Computed values

compound  space group  system  method  remark  result
α-TeO2  P4_12_12  -2% uniaxial strain parallel to [001]  LDA  -  E_strain 3.031 meV atom⁻¹; axial stress under uniaxial loading (tensile positive) -3.338 GPa
tetragonal Ag2TlFeS4  I-4  -  OFR2  -  near-Fermi-level density of states (DOS, window half-width ≈ 0.2 eV) 0.340 states/eV per atom; degree of spin polarisation around EF 0.90 %; largest on-site spin moment 3.418 Bohr magnetons
orthorhombic Zr3Ir2PdGaAl2  Amm2  -  r2SCAN  -  reflectance at 589 nm 53.98 %; n at 589 nm 3.923; k at 589 nm 3.141; n at 193 nm 1.312; k at 193 nm 2.332
tetragonal MnCu4Hg5  P4/mmm  -  PET-OMat-S (machine-learned potential)  -  E_f 0.21 eV atom⁻¹
Nb4PbC2  R-3m  -  PET-MAD-S 1.6 (machine-learned potential)  doubtful: the cell is unstable against strain in DFT  elastic modulus C44 43.05 GPa; Poisson's ratio (Voigt–Reuss–Hill average) 0.326; polycrystalline longitudinal sound velocity 5.105 km/s; vt (polycrystal) 2.594 km/s; elastic-constant Debye temperature TD 346.9 K
monoclinic YLuFe2CGe2  Cm  -  PET-OMat-S (machine-learned potential)  -  V/N 15.8 Å³ per atom
trigonal GeSi3C3Sn  P3m1  -1% uniaxial strain parallel to [0001]  HSE06  -  calculated E_gap 0.00 eV
tetragonal Fe8Si  I4/mmm  ISPIN = 1  OFR2  doubtful: it includes the strain energy of another functional's geometry  E − EFM (reference started ferromagnetic) 59.21 meV per Fe atom
rhombohedral Ba3ZnS4  R-3c  -  AM05  -  E_f -1.85 eV atom⁻¹
orthorhombic Nb4W2Si3Ge  Immm  -  r²SCAN+SOC  doubtful: it includes the strain energy of another functional's geometry  energy per atom referenced to the Amm2 atomic arrangement -0.763 meV atom⁻¹
trigonal RbLiMoO4  P31c  +1% biaxial strain parallel to (0001)  MACE-MPA-0+D3(BJ) (machine-learned potential)  -  V/N 18.6 Å³ per atom
Zr3MoC4  I4/mmm  -  HSE06  -  near-Fermi-level density of states (DOS, window half-width ≈ 0.2 eV) 0.284 states/eV per atom; G_VRH 195.7 GPa; Young's modulus (Voigt–Reuss–Hill average) 471.9 GPa; elastic modulus C11 566.0 GPa; elastic modulus C12 115.4 GPa; elastic modulus C13 122.0 GPa
orthorhombic Pt3Rh2Al  Cmmm  -  SevenNet-0 (machine-learned potential)  -  lowest zone-center optical phonon frequency (negative if imaginary) 34.13 cm^-1
tetragonal MgHgGe2P4  I-4  +2.4% uniaxial strain parallel to [001]  SevenNet-0+D3(BJ) (machine-learned potential)  -  E_strain 1.252 meV atom⁻¹; axial stress under uniaxial loading (tensile positive) 0.781 GPa
trigonal NbReSTe3  P3m1  -  r²SCAN+rVV10  -  E_f -0.27 eV atom⁻¹
RbAuH2S2  Pm  -  r2SCAN  -  V/N 22.0 Å³ per atom
Pd3SnSSe4  P3m1  -  r2SCAN  doubtful: it includes the strain energy of another functional's geometry  E_f -0.29 eV atom⁻¹
orthorhombic AgZn2GaO4  Aem2  -  r²SCAN+rVV10  -  calculated E_gap 0.41 eV
CrNi2Al3  P4/mmm  +2% biaxial strain in the (001) plane  MACE-MPA-0 (machine-learned potential)  not the ground state  E_strain 2.752 meV atom⁻¹; average in-plane stress (tensile positive) 1.841 GPa
tetragonal Li3BiTe4  I4/mmm  -  PBEsol  -  E_f -0.46 eV atom⁻¹
monoclinic C2H6Hg2O6Te2  C2/c  under 6 GPa pressure  RS-DDH  -  calculated E_gap 3.30 eV
Ti2Co4AlIr  P4/mmm  -  MACE-MPA-0 (machine-learned potential)  -  E_f -0.46 eV atom⁻¹
cubic PbSiCl6  Fm-3m  -  LDA  doubtful  reciprocal of the direction-averaged inverse hole effective mass 1.355 m_e
monoclinic Co3Cu7  C2/m  -  EAM (force field)  without LO-TO splitting  highest-frequency Γ mode without LO–TO splitting 292 cm^-1
orthorhombic ZrPdSi  Pnma  +3% biaxial strain parallel to (001)  r²SCAN+D3(BJ)  -  V/N 16.8 Å³ per atom
CsLiZrF6  P312  -  PET-MAD-S 1.6 (machine-learned potential)  -  G_VRH 10.91 GPa; Young's modulus (Voigt–Reuss–Hill average) 28.83 GPa; elastic modulus C11 45.14 GPa; elastic modulus C12 20.99 GPa; elastic modulus C13 17.40 GPa; elastic modulus C33 41.48 GPa
cubic PdAgZnIn  F-43m  -  PET-OMat-S (machine-learned potential)  -  E_f -0.25 eV atom⁻¹
monoclinic RhTeBr  C2/m  -  DSH  -  calculated E_gap 1.57 eV
orthorhombic TaSe5  Cmcm  -1% biaxial strain parallel to (100)  r²SCAN+D3(BJ)  -  near-Fermi-level density of states (DOS, window half-width ≈ 0.4 eV) 0.340 states/eV per atom; E_strain 1.002 meV atom⁻¹; average in-plane stress (tensile positive) -0.709 GPa
orthorhombic AgCuZnSnTe4  Ama2  -  PBEsol  -  E_f -0.14 eV atom⁻¹
Co2PtTiSi2  P-4m2  -  LDA  -  V/N 13.8 Å³ per atom
trigonal S  P3_221  +1.5% uniaxial strain parallel to [0001]  r²SCAN+D3(BJ)  -  E_strain 2.245 meV atom⁻¹; axial stress under uniaxial loading (tensile positive) 2.109 GPa